Formula  Symmetry  Method  Result
InAg₂S₃  Cc  r2SCAN meta-GGA  field gradient Vzz (In) -3.42 ×10²¹ V/m²; field gradient's asymmetry (In) 0.89; quadrupole coupling size (In) 63.9 MHz; highest NQR line (In) 9.93 MHz
ordered Sn₀.₂Ge₀.₈Te₀.₈Se₀.₂  R3m  r²SCAN+rVV10  field gradient Vzz (Sn) -3.88 ×10²¹ V/m²; field gradient's asymmetry (Sn) 0.00; field gradient Vzz (Se) -4.00 ×10²¹ V/m²; field gradient's asymmetry (Se) 0.00
HgCuRb₂Cl₆  I4/mmm  r²SCAN+U+rVV10  field gradient Vzz (Rb) -0.30 ×10²¹ V/m²; field gradient's asymmetry (Rb) 0.00; quadrupole coupling size (Rb) 0.962 MHz; highest NQR line (Rb) 0.481 MHz; field gradient Vzz (Cu) -10.9 ×10²¹ V/m²; field gradient's asymmetry (Cu) 0.00
Sr2Ca3Ag4  P21/c  r2SCAN meta-GGA  field gradient Vzz (Sr) 1.54 ×10²¹ V/m²; field gradient's asymmetry (Sr) 0.99; quadrupole coupling size (Sr) 11.4 MHz; highest NQR line (Sr) 1.74 MHz
K2MnGeTe4  I-42m  r²SCAN+rVV10  field gradient Vzz (Te) 53.0 ×10²¹ V/m²; field gradient's asymmetry (Te) 0.33
La4CeTh3N8  R-3m  r2SCAN meta-GGA  field gradient Vzz (Th) 17.0 ×10²¹ V/m²; field gradient's asymmetry (Th) 0.18; quadrupole coupling size (Th) 1276 MHz; highest NQR line (Th) 380 MHz
KPbFe2Br8  C2/m  r²SCAN+U+rVV10  field gradient Vzz (K) -1.41 ×10²¹ V/m²; field gradient's asymmetry (K) 0.37; quadrupole coupling size (K) 2.05 MHz; highest NQR line (K) 1.05 MHz; field gradient Vzz (Pb) 5.85 ×10²¹ V/m²; field gradient's asymmetry (Pb) 0.74
Tl₅AsBr₈  F4̄3m  r²SCAN+rVV10  field gradient Vzz (As) 0.00 ×10²¹ V/m²
CdNiPuO6  C2/c  r²SCAN+U  field gradient Vzz (Cd) 5.11 ×10²¹ V/m²; field gradient's asymmetry (Cd) 0.80; field gradient Vzz (Ni) -4.00 ×10²¹ V/m²; field gradient's asymmetry (Ni) 0.08; quadrupole coupling size (Ni) 15.7 MHz; highest NQR line (Ni) 7.83 MHz
ZnBa₂As₂  Cmc2₁  r²SCAN+rVV10  field gradient Vzz (Zn) 10.8 ×10²¹ V/m²; field gradient's asymmetry (Zn) 0.07; quadrupole coupling size (Zn) 31.9 MHz; highest NQR line (Zn) 9.56 MHz
LaRuRh2Ga4  R-3m  r2SCAN meta-GGA  field gradient Vzz (La) 3.22 ×10²¹ V/m²; field gradient's asymmetry (La) 0.00; quadrupole coupling size (La) 16.1 MHz; highest NQR line (La) 3.44 MHz; field gradient Vzz (Ru) -3.00 ×10²¹ V/m²; field gradient's asymmetry (Ru) 0.00
InBa₂SbTe₅  Pnma  r²SCAN+rVV10  field gradient Vzz (In) 4.90 ×10²¹ V/m²; field gradient's asymmetry (In) 0.74; quadrupole coupling size (In) 91.4 MHz; highest NQR line (In) 14.5 MHz; field gradient Vzz (Sb) -8.47 ×10²¹ V/m²; field gradient's asymmetry (Sb) 0.19
YRu4Si2  P42/mnm  r2SCAN meta-GGA  field gradient Vzz (Y) -3.13 ×10²¹ V/m²; field gradient's asymmetry (Y) 0.53; field gradient Vzz (Ru) 3.14 ×10²¹ V/m²; field gradient's asymmetry (Ru) 0.48; quadrupole coupling size (Ru) 34.9 MHz; highest NQR line (Ru) 10.1 MHz
Al₃PdHf₃Ge₂  P6̄2m  r2SCAN meta-GGA  field gradient Vzz (Ge) -5.31 ×10²¹ V/m²; field gradient's asymmetry (Ge) 0.00; quadrupole coupling size (Ge) 25.2 MHz; highest NQR line (Ge) 4.20 MHz
Mg₁₁Ba  I4₁/amd  r2SCAN meta-GGA  field gradient Vzz (Ba) -0.68 ×10²¹ V/m²; field gradient's asymmetry (Ba) 0.00; quadrupole coupling size (Ba) 3.86 MHz; highest NQR line (Ba) 1.93 MHz
HfZrSi2  Pmc21  r2SCAN meta-GGA  field gradient Vzz (Hf) -3.70 ×10²¹ V/m²; field gradient's asymmetry (Hf) 0.28; quadrupole coupling size (Hf) 302 MHz; highest NQR line (Hf) 64.2 MHz; field gradient Vzz (Zr) -1.72 ×10²¹ V/m²; field gradient's asymmetry (Zr) 0.01
NiFe₂Mo  P4/mmm  r2SCAN meta-GGA  field gradient Vzz (Ni) -1.70 ×10²¹ V/m²; field gradient's asymmetry (Ni) 0.00; quadrupole coupling size (Ni) 6.66 MHz; highest NQR line (Ni) 3.33 MHz
Sc₂Si₃  Fdd2  r2SCAN meta-GGA  field gradient Vzz (Sc) 0.70 ×10²¹ V/m²; field gradient's asymmetry (Sc) 0.32; quadrupole coupling size (Sc) 3.73 MHz; highest NQR line (Sc) 0.791 MHz
AcSbS₃  P2₁/m  r²SCAN+rVV10  field gradient Vzz (Ac) -15.0 ×10²¹ V/m²; field gradient's asymmetry (Ac) 0.42; field gradient Vzz (Sb) -27.4 ×10²¹ V/m²; field gradient's asymmetry (Sb) 0.07; quadrupole coupling size (Sb) 359 MHz; highest NQR line (Sb) 108 MHz
Ni₂ZnSe₃  P3̄m1  r2SCAN meta-GGA  field gradient Vzz (Zn) -2.64 ×10²¹ V/m²; field gradient's asymmetry (Zn) 0.00; quadrupole coupling size (Zn) 7.78 MHz; highest NQR line (Zn) 2.33 MHz; field gradient Vzz (Se) -5.45 ×10²¹ V/m²; field gradient's asymmetry (Se) 0.43
HgRbCl₂F  P2₁/m  r²SCAN+rVV10  field gradient Vzz (Rb) -3.97 ×10²¹ V/m²; field gradient's asymmetry (Rb) 0.90; quadrupole coupling size (Rb) 12.8 MHz; highest NQR line (Rb) 7.22 MHz; field gradient Vzz (F) 12.5 ×10²¹ V/m²; field gradient's asymmetry (F) 0.10
SnAu₄Sb₃  Imm2  r2SCAN meta-GGA  field gradient Vzz (Sn) 4.97 ×10²¹ V/m²; field gradient's asymmetry (Sn) 0.11
Sn₂CrTi₆  P6̄2m  r2SCAN meta-GGA  field gradient Vzz (Cr) 5.98 ×10²¹ V/m²; field gradient's asymmetry (Cr) 0.00; quadrupole coupling size (Cr) 21.7 MHz; highest NQR line (Cr) 10.8 MHz; field gradient Vzz (Sn) 20.1 ×10²¹ V/m²; field gradient's asymmetry (Sn) 0.03
CuAg₂BaF₆  P2₁/c  r²SCAN+U  field gradient Vzz (Cu) -22.4 ×10²¹ V/m²; field gradient's asymmetry (Cu) 0.16; quadrupole coupling size (Cu) 119 MHz; highest NQR line (Cu) 59.8 MHz